Computed values

Compound	Case	Method	Remark	O 1s BE shift, initial-state part (reference: O bonded to C in gas-phase CF3COOH) [eV]
surface-hydroxylated bixbyite-structured Y2O3(111) bearing 3.1 bridge-bonded OH per nm²	O atom (in C2F3O2; bonded to C, and to Y of the surface) of the adsorbed product of the step OH* + CF3COOH → O2CCF3* + H2O, coverage 0.52 × 10¹⁴ cm⁻²	r²SCAN ΔSCF on r²SCAN+rVV10 geometries	not checked against measurements; the product may have lower forms	-1.21